1. C10H12MnN2O8S2 (P2_1/c): r2SCAN+rVV10 Mn magnetic moment 4.23 μB
2. CuRhVS4 (Imma): r²SCAN Cu magnetic moment -0.13 μB, Rh magnetic moment 0.04 μB, V magnetic moment 1.39 μB
3. monoclinic K3Fe(CN)6 (P2_1/c): r²SCAN Fe magnetic moment 0.88 μB
4. La3AmZr4O14 (R-3m): r²SCAN Am magnetic moment 5.38 μB